formula & space group & system & theory & remark & result \\
\hline
GaSb–AlSb alloy (40% AlSb) doped with Be to 10^19.91 cm⁻³, grown at 700 °C, anion share 1 and a hydrogen partial pressure of 10^−3 bar, with a post-growth anneal at 350 °C & - & - & HSE (33% exact exchange) defect energies in mass action & - & log10 of the holes per cm³ 19.89; log10 of the solubility per cm³ 19.84; supersaturation 0.0316 eV \\
ZrAsS & P4/nmm & (101) surface plane & r2SCAN+rVV10 & - & work function 4.7 eV \\
LiRu$_{2}$Ge$_{2}$ & Amm2 & - & DFT-r2SCAN & - & net magnetic moment 0.0 μB per atom \\
Ba$_{3}$IrC & Immm & - & r2SCAN+rVV10 & - & formation energy -0.1 eV per atom \\
CoAl$_{3}$O$_{6}$ & P2 & (11$\bar{1}$) surface plane, no spin & DFT-r2SCAN & - & surface energy 1.9 J/m² \\
Ba3ScSbO6 & R-3c & - & a learned potential, which relaxed it where DFT didn't & - & volume, as a learned potential alone relaxes it 16.71 Å³ per atom; formation energy, as a learned potential alone relaxes it -2.804 eV per atom; energy above rivals, as a learned potential alone relaxes it 192 meV per atom \\
SrIF & R$\bar{3}$m & - & DFT-r2SCAN & - & formation energy -3.0 eV per atom \\
Ru$_{2}$ZrSn & Fm$\bar{3}$m & - & DFT-r2SCAN & - & density 10.28 g/cm³; cohesive energy 6.04 eV/atom; states at Fermi level 0.021 per eV per atom \\
KCaSb & P4/nmm & - & DFT-HSE06 & - & calculated band gap 2.2 eV \\
Os/Ru(0001) (ε = +1.6%, T = 35 °C, p = 10 Pa) & - & - & RPBE & counted from water less hydrogen & energy of adsorbed O -0.17 eV \\
Si: the Si(001) surface with 4 N and 2 H added, structure 2dc0de & - & - & DFT-r2SCAN & - & energy from the start -6.65 eV \\
BaInGeH & P3m1 & - & r2SCAN+rVV10 & - & density 5.76 g/cm³; energy above competing phases -34 meV/atom; cohesive energy 3.41 eV/atom \\
Th$_{3}$Rh & Pnma & (010) surface plane & DFT-r2SCAN & - & work function 2.7 eV \\
ordered Ni$_{2}$Ge$_{0.5}$Si$_{0.5}$ & P$\bar{6}$ & - & DFT-r2SCAN & - & formation energy -0.4 eV per atom \\
LiBiWO$_{6}$ & P312 & - & r2SCAN+rVV10 & - & volume 11 Å³ per atom \\
ZnSnF$_{6}$ & Pn$\bar{3}$ & Mn substituting for Zn & the study of a defect (r2SCAN, against HSE06's band edges) & - & defect's formation energy in mid-gap, under the growth that favours it -0.19 eV \\